First-principles data

We ran DFT-r2SCAN on the Au5Cu4Mg(101) surface (P4/mmm) (film 12.4 angstroms in thickness) and found that its mean distance to the nearest neighbour is 2.632 Å, its distance between the film's outermost nuclei is 11.61 Å and its shortest distance between two atoms is 2.541 Å.
When a Hg substitutional on Ag (site 1 of 2) in Ag3BiSe4 (I-42m) (sublattice concentration 1/12) is calculated with DFT-r2SCAN, the lattice constant a is 6.135 Å, the lattice constant c is 12.15 Å, the mean distance from the doped site to its 4 nearest neighbours is 2.691 Å and the change in volume per atom is 0.961 %.
When a neutral Ag interstitial in Sr5Ag3 (Fmmm) (32-atom cell) is calculated with DFT-r2SCAN, the density of states within about 0.4 eV of the Fermi level is 0.666 states/eV per atom.
We ran DFT-r2SCAN on an Ir substitutional on Pt in NiPtSr6 (P-31c) (sublattice concentration 1/4) and found that its substitution energy is 1.6 eV.
We ran SOGGA on a thin film exposing the (10-10) face of In3Ir2Mg3Pd (approximately 13 Å thick, indexed in the unit cell of the ordered structure) and found that its density of states within about 0.2 eV of the Fermi level is 0.428 states/eV per atom.
We ran HSEsol on the (100) surface of BaMg2PtAu (I4mm) (6.6 Å film) (remark: doubtful) and found that its density of states within about 0.2 eV of the Fermi level is 0.230 states/eV per atom.
We ran DFT-PBEsol on a neutral vacant W site in Be12W (I4/mmm) (Be-rich environment, 52 atoms per supercell) and found that its defect formation energy is 1.8 eV.
We ran DFT-PBEsol on Cr6MgP4 (P-6m2) and found that its lattice constant a is 7.073 Å and its lattice constant c is 3.052 Å.
We ran DFT-r2SCAN on an O substitutional on Cl in Cl6NbRb2 (Fm-3m) (sublattice concentration 1/24) and found that its lattice constant a is 10.06 Å, its mean distance from the doped site to its nearest neighbour is 1.718 Å and its change in volume per atom is -0.403 %.
When PdNiSn2 (P-3m1) is calculated with DFT-PBEsol, the density of states within about 0.2 eV of the Fermi level is 0.494 states/eV per atom and the mean Fermi velocity is 7.409 10⁵ m/s.
We ran HSE12 on the ordered Mg0.2Cd0.8O(001) surface (I4/m) (film 9.2 angstroms in thickness) and found that its calculated smallest direct gap is 2.335 eV.
When Ba3O12Ta4 (Im-3m) is calculated with DFT-HSE06, the density of states within about 0.4 eV of the Fermi level is 0.141 states/eV per atom.
We ran MACE-MPA-0 (machine-learned potential) on BaCoNiP2 (I-4m2) and found that its energy of formation is -0.8 eV per atom.
We ran HISS on the AlPd3(101) surface (I4/mcm) (film 6.7 angstroms in thickness) and found that its density of states within about 0.2 eV of the Fermi level is 0.195 states/eV per atom.
We ran PET-OMAD-S (machine-learned potential) on a Ge substitutional on Si in Ag2BaSSiTe3 (Cm) (sublattice concentration 1/4) and found that its substitution energy is 0.3 eV.
We ran DFT-PBEsol on the AgBiSn(10-11) surface (R-3m) (film 11.5 angstroms in thickness) and found that its calculated band gap is 0.0 eV.
We ran DFT-r2SCAN on a S substitutional on Se (next to 1 Cd, 2 Hg and 1 Zn) in Cd2HgSe6Zn3 (Cm) (sublattice concentration 1/18) and found that its lattice constant a is 15.41 Å, its lattice constant b is 4.142 Å, its lattice constant c is 9.978 Å, its mean distance from the doped site to its 4 nearest neighbours is 2.510 Å and its change in volume per atom is -0.743 %.
When Ti4RhPd (P4/mmm) is calculated with DFT-PBEsol, the density of states within about 0.4 eV of the Fermi level is 0.715 states/eV per atom.
When a (110) film of KNa2P (about 8 Å thick (on the ordered crystal's own axes), with Li for the outermost Na) is calculated with DFT-PBEsol, the mean distance to the nearest neighbour is 2.878 Å, the height between the outermost atoms is 5.602 Å and the distance from a replaced site to the nearest atom of the rest of the film is 2.837 Å.
We ran PET-OMat-S (machine-learned potential) on Al2NiSr (R3m) (remark: without LO-TO splitting) and found that its top optical phonon is 367 cm⁻¹.
When In3N8Sc2Y3 (C2/m) is calculated with DD-PBE0, the calculated widest gap near the Fermi level is 2.137 eV and the calculated gap between filled and empty levels is 2.137 eV.
We ran r2SCAN+rVV10 on the CMn2ScSi2Y(010) surface (Cm) (film 3.7 angstroms in thickness) and found that its work function is 3.7 eV.
We ran DFT-HSE06 on Nb5Ir4Pd (P4/mmm) and found that its density of states within about 0.2 eV of the Fermi level is 0.655 states/eV per atom.
We ran DFT-HSE06 on rhombohedral perovskite praseodymium orthoaluminate and found that its calculated band gap is 4.7 eV.